Crystal & Space group & Case & Method & Remark & Isotropic hyperfine coupling constant of ¹⁷⁷Hf [MHz] & Axial part (A∥ − A$_{iso}$)/2 of the ¹⁷⁷Hf hyperfine tensor [MHz] \\
\hline
baddeleyite-type HfO$_{2}$ & - & B interstitial, charge -2, spin 1/2, about C1 symmetry, nucleus: Hf with 7 O at 2.05 to 2.24 Å, 4.72 Å from the atom with the most spin & DFT-HSE06 & hardly checked against measurements for such a metal; this charge is never the stable one; the orbital term is left out, and may be large; the isotropic part lacks core polarization & 19.9 & 1.34 \\
ordered Hf$_{0.5}$Zr$_{0.5}$O$_{2}$ & Pc, #7 & O vacancy next to C on the O site, polar orthorhombic phase, Hf and Zr in alternate (001) planes, charge +1, spin 1/2, on the O site with 2 Hf and 2 Zr at a mean 2.19 Å and the O site with 2 Hf and 2 Zr at a mean 2.19 Å, about C1 symmetry, nucleus: Hf with 7 O at 2.03 to 2.26 Å, 4.45 Å from the atom with the most spin & r²SCAN on HSE06 geometries & this charge is never the stable one; the isotropic part lacks core polarization & 17.8 & 1.39 \\